Simulation summary

1. Sr₂BaO₃ (space group P3̄m1, trigonal), ordered P3m1 structure with 33% unlike-atom pairs: DFT-PBE (remark: doubtful: it includes the strain energy of another functional's geometry) energy relative to the P3̄m1 ordering with 33% unlike pairs -0.105 meV per atom
2. HfTaNbC3 (space group P3m1), -3% uniaxial strain along [0001]: DFT-PBE mean atomic volume 11.5 Å³ per atom
3. HgVSc (space group I4mm, tetragonal): PET-OMat-S (machine-learned potential) (remark: not the ground state) c44 60.09 GPa, Poisson's ratio (Voigt–Reuss–Hill average) 0.337, isotropic aggregate VP 3.972 km s⁻¹, speed of sound (shear waves, polycrystal) 1.968 km s⁻¹, Debye temperature from elastic constants 245.7 K
4. YAlB2N4 (space group Pm): PBE0 calculated smallest direct gap 3.171 eV
5. TiO₂ (titania) (space group P3₂21, trigonal): DFT-PBE energy relative to the P3121 phase 0.02 meV per atom
6. ZnSnO₂ (space group P4mm, tetragonal): DFT (LDA) hole effective mass mh* harmonically averaged over directions 1.063 mₑ
7. Al₃Ga₂InP₆ (space group Cm, monoclinic), +1.6% [001] uniaxial strain: GFN1-xTB (tight binding) mean atomic volume 22.5 Å³ per atom
8. Mg₄N (space group Pm3̄m, cubic): PBE+D2 average DOS within approximately ±0.2 eV of the Fermi level 0.362 states/eV per atom, polycrystalline shear modulus in the Voigt-Reuss-Hill approximation 51.23 GPa, Hill-averaged Young's modulus 125.7 GPa, c11 126.2 GPa, c12 52.00 GPa, c44 63.62 GPa